Computed values

Cs2KAs in P63/mmc by r2SCAN+rVV10 (remark: without LO-TO splitting) => ω_max(Γ) 128 cm⁻¹
AgV2O6 in P-1 by r²SCAN (remark: without LO-TO splitting) => ω_max(Γ) 884 cm⁻¹
Ba7Nb3O15 in No. 1 by r²SCAN (remark: without LO-TO splitting) => ω_max(Γ) 789 cm⁻¹
iridium(V) fluoride in No. 15 by r2SCAN+rVV10 (remark: without LO-TO splitting) => ω_max(Γ) 702 cm⁻¹
LiCe2HO3 in No. 71 by r2SCAN+U (remark: without LO-TO splitting) => ω_max(Γ) 1409 cm⁻¹
AgTaWO6 in No. 146 by r²SCAN (remark: without LO-TO splitting) => ω_max(Γ) 998 cm⁻¹
ordered Mg0.25Zn0.75O in No. 8 by r²SCAN (remark: without LO-TO splitting) => ω_max(Γ) 552 cm⁻¹
Cu2MgTiS4 in I-42m by r²SCAN (remark: without LO-TO splitting) => ω_max(Γ) 413 cm⁻¹
BaGeTeO6 in No. 163 by r²SCAN (remark: without LO-TO splitting) => ω_max(Γ) 733 cm⁻¹
MgGaF5 in No. 20 by r²SCAN (remark: without LO-TO splitting) => ω_max(Γ) 620 cm⁻¹
In2SiF6 in No. 225 by r²SCAN (remark: has imaginary modes; without LO-TO splitting) => ω_max(Γ) 710 cm⁻¹
diyttrium trisulfate in No. 167 by r²SCAN (remark: without LO-TO splitting) => ω_max(Γ) 1264 cm⁻¹